According to PBEsol, Mg2Ag4Si2SeS7 [Pm, No. 6] has an average nearest-neighbor distance for selenium atoms of 2.269 Å and an average nearest-neighbor distance for sulfur atoms of 2.143 Å.
According to r2SCAN, Tl3VSe2S2 [Fmm2, No. 42] has an average nearest-neighbor distance for selenium atoms of 2.294 Å.
According to r2SCAN, SrAs2Se3S [P1] has an average nearest-neighbor distance for selenium atoms of 2.410 Å.
At the r2SCAN+D3(BJ) level, In2Ga2Te5Se [Cm] shows an average nearest-neighbor distance for selenium atoms of 2.519 Å and an average nearest-neighbor distance for tellurium atoms of 2.621 Å.